{"formula": "Na2Ag2SeTe", "sg": "P4mm", "xc": "r²SCAN+D3(BJ)", "atomic volume [Å3/atom]": 22.9}
{"formula": "cesium barium zirconium sulfide Cs₂BaZrS₄", "sg": "P-3m1", "case": "under an applied pressure of 0.5 GPa", "xc": "PBE", "DOS within ~0.2 eV of EF [states/eV per atom]": 0.981}
{"formula": "ordered W₀.₂₅Mo₀.₇₅O₃", "sg": "Pm", "case": "+1.5% biaxial strain parallel to (001)", "xc": "rev-vdW-DF2", "E_strained − E_unstrained [meV per atom]": 4.229, "mean in-plane stress (negative in compression) [GPa]": 3.566}
{"formula": "ordered Sr₀.₅Ca₀.₅TiO₃", "sg": "P4mm", "xc": "PBE+U", "remark": "doubtful", "conduction-band effective mass [mₑ]": 0.64}
{"formula": "ordered W₀.₅Mo₀.₅O₃", "sg": "P4/nmm", "case": "under an applied pressure of 2.5 GPa", "xc": "r2SCAN", "atomic volume [Å3/atom]": 13.8}
{"formula": "ordered W₀.₅Mo₀.₅Se₂", "sg": "P-6m2", "xc": "LDA", "remark": "doubtful: it includes the strain energy of another functional's geometry", "ΔEf [eV/atom]": -0.67}
{"formula": "CoCuMo₂ intermetallic", "sg": "P4/mmm", "xc": "PBEsol", "remark": "doubtful", "isotropically averaged Drude plasma energy [eV]": 6.339, "free-carrier plasma energy in the ab plane [eV]": 7.132}
{"formula": "ordered Sr₀.₅Ba₀.₅TiO₃", "sg": "P4/mmm", "xc": "MACE-MPA-0 (machine-learned potential)", "ΔEf [eV/atom]": -3.25}
{"formula": "Mg₂TiSiO₆", "sg": "R3", "xc": "LDA", "calculated energy band gap [eV]": 3.50}
{"formula": "barium oxide BaO", "sg": "P4/nmm", "xc": "MACE-MPA-0+D3(BJ) (machine-learned potential)", "atomic volume [Å3/atom]": 21.8}
{"formula": "Cu2InAl3", "sg": "Fmm2", "xc": "LAK", "DOS within ~0.2 eV of EF [states/eV per atom]": 0.321}
{"formula": "Cs5AgTe3", "sg": "P-62m", "xc": "r2SCAN", "atomic volume [Å3/atom]": 55.1}